First-principles data

Calculations on ordered Hf0.4Ti0.6N (C2/m) with r2SCAN meta-GGA yield a near-Fermi-level density of states (DOS, window half-width ≈ 0.2 eV) of 0.376 states/eV per atom.

With r2SCAN meta-GGA, we obtain for HfGe3O8 (Cmmm) (-3.6% biaxial strain in the (001) plane, other dimensions held) a calculated energy band gap of 3.42 eV.

With WC, we obtain for MgCuO2 (P-6m2) (remark: doubtful) a maximum spin magnetic moment on a single atom of 0.217 Bohr magnetons.

With DFT (PBE), we obtain for ScGaAlN3 (I4mm) an elastic constant C13 of 151.9 GPa, an elastic constant C33 of 334.9 GPa, an elastic constant C44 of 187.5 GPa, a Poisson's ratio ν_H in the Hill approximation of 0.218, an aggregate compressional wave velocity V_P of 8.857 km/s and a shear sound speed (polycrystalline) of 5.320 km/s.

Calculations on VPt2Se6 (C2/m) (-4.5% biaxial strain in the (001) plane) with PBE+D3(BJ) yield a longest center-to-vertex distance in the Pt coordination polyhedron of 2.529 Å and a strain component in the direction normal to (001) of 6.282 %.

With HSE06 hybrid DFT, we obtain for ScIn2AlO6 (P-6m2) (on the lattice of ScGa2AlO6) a calculated energy band gap of 4.81 eV.

In experiments on GaP (F-43m), the hole mass is 0.5 m_e (298 K), the shear modulus is 56.5 GPa and the Young's modulus is 140 GPa. Calculations on wurtzite GaP (P63mc) with WC yield a harmonic mean of the directional hole effective masses of 0.242 mₑ, a Voigt–Reuss–Hill shear modulus of 49.62 GPa, an E_Hill of 125.1 GPa, an elastic constant C11 of 159.5 GPa and an elastic constant C12 of 57.80 GPa.

With DFT (PBE), we obtain for CaCdCo4O8 (F-43m) a volume per atom of 10.8 Å³ per atom.

Calculations on Sn2GeSiN4 (P21) (on the lattice of Zn2GeSiN4) with PBE+D3(BJ) (remark: doubtful: the gap is so narrow that the bands may be crossed or inverted) yield a calculated E_g (direct) of 0.354 eV.

Calculations on Ti2NbVS8 (Pmmm) (+1.5% shear strain between [010] and [100]) with DFT-LDA yield a calculated energy band gap of 0.00 eV.

Calculations on Fe2GaN3 (Imm2) (+2.4% biaxial strain in the (100) plane) with DFT (PBE) yield a volume per atom of 10.6 Å³ per atom.

Calculations on Ti2RuAl (P4/mmm) with MACE-MPA-0 (machine-learned potential) yield a softest optical mode frequency at q = 0 (negative if unstable) of 94.60 cm-1.

With PET-OMat-S (machine-learned potential), we obtain for NiPd (P-3m1) a volume per atom of 13.3 Å³ per atom.

With DFT (PBEsol), we obtain for Nb2W5 (C2/m) (+2% uniaxial strain along [100]) a volume per atom of 16.2 Å³ per atom.

Calculations on Fe7Co5Ni2 (P2/m) (+1% biaxial strain in the (001) plane) with EAM (force field) yield a volume per atom of 11.5 Å³ per atom.

With HSE06 hybrid DFT, we obtain for a 2D sheet of RuCrCl6 (remark: doubtful) a maximum spin magnetic moment on a single atom of 2.757 Bohr magnetons.